KLiBi2O6 (R3m) / DFT-LDA / mean density of states in a window of roughly ±0.2 eV centred on E_F: 1.066 states/eV per atom
Zr2TiC (P63/mmc), ε_biax = -1.6% in the (0001) plane / GGA-PBEsol / mean density of states in a window of roughly ±0.2 eV centred on E_F: 0.624 states/eV per atom / E(ε) − E(0): 8.601 meV/atom / mean biaxial stress (tension positive): -5.114 GPa
Cd2NF (R-3m), under uniaxial strain of +1.5% in the [0001] direction, other dimensions fixed / WC / mean density of states in a window of roughly ±0.2 eV centred on E_F: 0.167 states/eV per atom / mean Fermi speed: 2.296 10⁵ m/s
GeGaSbS4 (R3m) / rev-vdW-DF2 (remark: doubtful) / mean density of states in a window of roughly ±0.2 eV centred on E_F: 0.100 states/eV per atom
B2 CoAl, ε_biax = -1% in the (001) plane / GGA-PBE / mean density of states in a window of roughly ±0.2 eV centred on E_F: 0.436 states/eV per atom / mean Fermi speed: 3.167 10⁵ m/s / E(ε) − E(0): 2.356 meV/atom / mean biaxial stress (tension positive): -3.002 GPa
Ti2Ga (P63/mmc) / TPSS / mean density of states in a window of roughly ±0.2 eV centred on E_F: 1.178 states/eV per atom
PtVGeSi (Pm) / GGA-PBE / mean density of states in a window of roughly ±0.2 eV centred on E_F: 0.637 states/eV per atom
BiCoO2S (P4mm) / GGA-PBE (remark: doubtful) / mean density of states in a window of roughly ±0.2 eV centred on E_F: 0.688 states/eV per atom